| Formula | Symmetry | Case | Functional | Result |
|---|---|---|---|---|
| WP2 | C2/m | +3% biaxial strain in the (100) plane | DFT-PBEsol | DOS within ~0.2 eV of EF 0.278 states/eV per atom; E_strain 30.61 meV per atom; ⟨σ∥⟩ (tension positive) 10.82 GPa |
| LaRhAs | I41md | - | hybrid DFT (HSE06) | DOS within ~0.2 eV of EF 0.407 states/eV per atom |